Calculated properties

Formula, Space group, Case, Method, Electronic DOS in a window of about ±0.4 eV centered on the Fermi energy [states/eV per atom]
SrScSb, P4/nmm, "neutral Sr_i defect, 24-atom cell", optB86b-vdW, 1.129